| Compound | Symmetry | Case | Method | Result |
|---|---|---|---|---|
| Be5Pd(110) slab | #216 | outermost layer 2 Be, subsurface PdBe3 and, on the other side, outermost layer PdBe3, subsurface 2 Be | r²SCAN | mean E_surf 2.44 J/m²; mean direction-averaged surface stress (tensile positive) 1.0 N/m |
| double perovskite ReCaSr2O6(001) slab | - | outermost layer O, subsurface 2 Sr and, on the other side, outermost layer O, subsurface O and CaRe | r²SCAN | mean E_surf 1.04 J/m²; mean direction-averaged surface stress (tensile positive) 0.2 N/m |
| YbIrIn5 | P4/mmm | (001) surface, ending in 2 In over Ir and, on the other side, ending in YbIn over 2 In | r²SCAN | mean E_surf 0.94 J/m²; mean direction-averaged surface stress (tensile positive) 1.3 N/m |
| LaNiO4(011) slab | #2 | outermost layer a half layer of O, subsurface O and LaNi and, on the other side, outermost layer a half layer of O, subsurface O | r2SCAN+U | mean E_surf 0.61 J/m²; onset of empty surface states below the bulk CB edge 0.58 eV; mean direction-averaged surface stress (tensile positive) 1.2 N/m |
| Ni5Pt2 | C2/m | (100) surface, ending in Ni over Ni and Ni and, on the other side, ending in Ni over Ni and Pt | r²SCAN | mean E_surf 2.43 J/m²; mean direction-averaged surface stress (tensile positive) 1.5 N/m |
| Zn3RuSc2(10-11) slab | #166 | outermost layer a half layer of Sc, subsurface Zn and, on the other side, outermost layer a half layer of Sc, subsurface RuZn2 | r²SCAN | mean E_surf 1.59 J/m²; mean direction-averaged surface stress (tensile positive) 1.3 N/m |
| CuZr6As2(11-20) slab | #189 | outermost layer Zr, subsurface 2 Zr and, on the other side, outermost layer 2 Zr, subsurface CuAs2 | r²SCAN | mean E_surf 1.75 J/m²; mean direction-averaged surface stress (tensile positive) 2.0 N/m |
| Ga2Ru2Mg(110) slab | #127 | outermost layer 2 Mg, subsurface Ru and, on the other side, outermost layer Ru, subsurface Ga | r²SCAN | mean E_surf 1.89 J/m²; mean direction-averaged surface stress (tensile positive) 1.4 N/m |
| triclinic Al11Mn4(100) slab | - | outermost layer Al, subsurface Al and 2 Al and, on the other side, outermost layer Al, subsurface 2 Al | r²SCAN | mean E_surf 1.54 J/m²; mean direction-averaged surface stress (tensile positive) 0.4 N/m |
| Pd2Ca2Sb(110) slab | #15 | outermost layer 2 Ca, subsurface Pd and, on the other side, outermost layer Pd, subsurface Ca | r²SCAN | mean E_surf 1.03 J/m²; mean direction-averaged surface stress (tensile positive) 0.5 N/m |
| CoMnSb(100) slab | #225 | outermost layer Sb, subsurface 4 Co and, on the other side, outermost layer Sb, subsurface Mn4Sb2 and 4 Co | r²SCAN | mean E_surf 1.36 J/m²; mean direction-averaged surface stress (tensile positive) 1.2 N/m |
| LiNbO2 | R3m | (0001) surface, ending in half a plane of Li over O | r²SCAN | mean E_surf 1.20 J/m²; mean direction-averaged surface stress (tensile positive) -1.0 N/m |
| Pt7Nd3Sb4(001) slab | #12 | outermost layer a half layer of Pt, subsurface Pt and NdPt and, on the other side, outermost layer a half layer of Pt, subsurface Sb | r²SCAN | mean E_surf 1.16 J/m²; mean direction-averaged surface stress (tensile positive) 1.1 N/m |
| Hf2GaN | R-3m | (10-11) surface, ending in Ga over Hf and, on the other side, ending in Hf over N | r²SCAN | mean E_surf 1.99 J/m²; mean direction-averaged surface stress (tensile positive) 1.6 N/m |
| Co4SrO8(100) slab | #12 | outermost layer 2 O, subsurface SrCo2 and, on the other side, outermost layer 2 O, subsurface 2 Co | r2SCAN+U | mean E_surf 1.16 J/m²; energy of filled surface states above the top of the valence band 0.38 eV; onset of empty surface states below the bulk CB edge 0.65 eV; mean direction-averaged surface stress (tensile positive) 1.2 N/m |
| HgMg3Se4(210) slab | #215 | outermost layer a half layer of Mg, subsurface Se, Mg (out of MgHg) and Se and, on the other side, outermost layer Hg (out of MgHg), subsurface Se, a half layer of Mg and Se | r2SCAN+rVV10 | mean E_surf 0.61 J/m²; energy of filled surface states above the top of the valence band 0.32 eV; mean direction-averaged surface stress (tensile positive) -0.1 N/m |
| Ba3Se4I2(110) slab | #15 | outermost layer Ba, subsurface Se and I and, on the other side, outermost layer BaI, subsurface Se | r2SCAN+rVV10 | mean E_surf 0.53 J/m²; energy of filled surface states above the top of the valence band 0.15 eV; mean direction-averaged surface stress (tensile positive) 0.0 N/m |
| V8N(110) slab | #136 | outermost layer V, subsurface 2 V and, on the other side, outermost layer V4N2, subsurface V | r²SCAN | mean E_surf 2.69 J/m²; mean direction-averaged surface stress (tensile positive) 2.5 N/m |
| ZnPtPdCa2(011) slab | #44 | outermost layer Ca, subsurface Pd and, on the other side, outermost layer Ca, subsurface Pt | r²SCAN | mean E_surf 1.02 J/m²; mean direction-averaged surface stress (tensile positive) 1.1 N/m |
| strontium triarsenide(11-1) slab | #12 | outermost layer a half layer of As, subsurface As and As and, on the other side, outermost layer a half layer of As, subsurface Sr | r2SCAN+rVV10 | mean E_surf 0.81 J/m²; mean direction-averaged surface stress (tensile positive) 0.8 N/m |
| Sn4As3(10-11) slab | #166 | outermost layer Sn, subsurface As and As and, on the other side, outermost layer Sn, subsurface As and Sn | r2SCAN+rVV10 | mean E_surf 0.62 J/m²; mean direction-averaged surface stress (tensile positive) 0.7 N/m |
| Pd2NpSi2(101) slab | #139 | outermost layer Pd, subsurface Si and, on the other side, outermost layer Np, subsurface Pd | r²SCAN | mean E_surf 1.61 J/m²; mean direction-averaged surface stress (tensile positive) 0.9 N/m |
| Zr13S24(113) slab | #2 | outermost layer Zr7S12, subsurface Zr6S12 and, on the other side, outermost layer Zr6S12, subsurface Zr7S12 | r²SCAN | mean E_surf 0.90 J/m²; mean direction-averaged surface stress (tensile positive) -0.1 N/m |
| In3Ni2La3(001) slab | #12 | outermost layer In, subsurface La and, on the other side, outermost layer La, subsurface Ni | r²SCAN | mean E_surf 0.93 J/m²; mean direction-averaged surface stress (tensile positive) 0.7 N/m |